Computed values

Formula & Symmetry & System & Functional & Phonon thermal conductivity in the a direction inside one 100 nm grain [W/m·K] & Lattice thermal conductivity κ$_{L}$ of an individual 100 nm crystallite along the b axis [W/m·K] & κ$_{L}$ ∥ c (within one 100 nm grain) [W/m·K] \\
\hline
CsErZnTe$_{3}$ & No. 63 & at 300 K & r2SCAN+rVV10 & 1.5 & 0.38 & 0.97 \\
Cu$_{2}$Al$_{2}$Te$_{3}$S & No. 5 & at 600 K & r2SCAN+rVV10 & 1.9 & 1.9 & 1.9 \\
MnSn(PO4)2 & P21/m & at 600 K & r2SCAN+U & 2.1 & 2.4 & 1.9 \\
Ca$_{4}$SiP$_{4}$ & No. 137 & at 300 K & DFT (r2SCAN) & 3.3 & 3.3 & 2.5 \\